Calculated properties

With DFT (r2SCAN), we obtain for an O atom (bonded to 2 In and 1 Ga; 3.97 Å from the defect) at interstitial H (charge -1; as a hydroxyl; nearest metals Zn at 2.5 Å, In at 2.9 Å, Ga at 3.3 Å, Ga at 3.4 Å and Zn at 3.6 Å) in amorphous InGaZnO$_{4}$ with a low mass density of 4.75 g cm⁻³ (remark: such values missed their lab check; a learned potential made the glass; it may ionize in a larger cell; metals trap two of the electrons, and in HSE06 such forms are almost never as stable as charge +1) a ¹⁷O quadrupolar coupling constant C_Q of 4.72 MHz and a η$_{Q}$ of 0.74.